Computed values

According to DFT-PBE, YSc6InN8 (C2/m) has a formation energy per atom of -1.57 eV per atom. At the DFT-PBE level, CdAl2Te4 (Fd-3m) shows a formation energy per atom of -0.39 eV per atom. At the DFT-r2SCAN level, BaAl₂SnO₆ (No. 121) (remark: doubtful: it includes the strain energy of another functional's geometry) shows a formation energy per atom of -2.60 eV per atom. According to DFT-PBE, θ-Ga₂Cu has a formation energy per atom of 0.02 eV per atom. At the DFT-PBE level, MnCoPt₃Ni₃ (No. 25) shows a formation energy per atom of -0.16 eV per atom. According to DFT-PBEsol, Ba₂VTaO₆ (No. 123) has a formation energy per atom of -2.94 eV per atom. According to r2SCAN+D4, Hg₂Sb₂Te₅ (No. 164) (remark: doubtful: it includes the strain energy of another functional's geometry) has a formation energy per atom of -0.10 eV per atom. At the MACE-MPA-0 (machine-learned potential) level, ordered Zr₀.₇₅Ti₀.₂₅S₂ (No. 25) shows a formation energy per atom of -1.36 eV per atom. At the DFT-r2SCAN level, AgCd₂FeTe₄ (No. 8) (remark: doubtful: it includes the strain energy of another functional's geometry) shows a formation energy per atom of -0.26 eV per atom. According to PBE+D3(BJ), ordered AlSe₀.₅S₀.₅ (No. 156) has a formation energy per atom of -0.78 eV per atom. At the RPBE level, CdSnO₂ (No. 129) (remark: doubtful: it includes the strain energy of another functional's geometry) shows a formation energy per atom of -0.87 eV per atom. According to optB88-vdW, HfZrSnSe₆ (No. 156) (remark: doubtful: it includes the strain energy of another functional's geometry) has a formation energy per atom of -1.04 eV per atom. At the DFT-PBEsol level, Sr₂FeCoO₆ (No. 123) shows a formation energy per atom of -1.98 eV per atom. According to DFT-PBEsol, PbFe2TiO6 (R3) has a formation energy per atom of -1.77 eV per atom. According to DFT-PBEsol, Nb7CrN8 (P-3m1) has a formation energy per atom of -1.13 eV per atom. According to DFT-r2SCAN, zinc-blende HgO has a formation energy per atom of -0.23 eV per atom. Measurements on HgO (montroydite, Pnma) find a formation enthalpy of -21.71 kcal/mol (red form). At the PET-OMAD-S (machine-learned potential) level, KSr₂AsI₂ (No. 187) shows a formation energy per atom of -1.44 eV per atom. According to DFT (LDA), orthorhombic CsSnBr3 (Pnma) has a formation energy per atom of -1.61 eV per atom. At the MACE-MPA-0 (machine-learned potential) level, Ta2Nb3C5 (Immm) shows a formation energy per atom of -0.59 eV per atom. At the DFT-PBE level, Al₄Te (No. 137) (remark: doubtful: it includes the strain energy of another functional's geometry) shows a formation energy per atom of 0.23 eV per atom. According to optB88-vdW, GaBNSb (R3m) has a formation energy per atom of 0.06 eV per atom. At the DFT-PBE level, Pb₂ZrTiO₆ (No. 87) shows a formation energy per atom of -2.38 eV per atom. According to DFT-PBEsol, ordered Cd₀.₂Zn₀.₈Se (No. 119) has a formation energy per atom of -0.64 eV per atom. At the r2SCAN+D4 level, Al8Se7S (Cm) (remark: doubtful: it includes the strain energy of another functional's geometry) shows a formation energy per atom of -0.85 eV per atom.